Calculated properties

GGA-PBE predicts that NaCsF2 [R-3m, No. 166] (+1.5% biaxial strain in the (0001) plane) has a length of lattice vector a of 3.863 Å, a c lattice constant of 19.03 Å, a volumetric mass density of 3.926 g/cm^3, a nearest-neighbor distance averaged over all atoms of 2.651 Å, a shortest Cs–neighbor distance in the first coordination shell of 2.954 Å and a maximum first-shell bond length around cesium of 2.954 Å.